compound & system & functional & remark & reaction enthalpy at 298 K [kJ/mol] \\
\hline
gas-phase oxidative addition Rh(acac) + N2H4 → Rh(acac)(NH2)2 & acac: acetylacetonate & r2SCAN-D4//ωB97X-D3(BJ) & the same calculation in ωB97M-V missed its lab check on transition metals' reaction enthalpies; a ground state's spin is unsure & -326.6 \\
the gas-phase reaction NHCHCHNH → NHCHCHN + H & - & ωB97M(2)//PBE0-D3(BJ) & - & 384.3 \\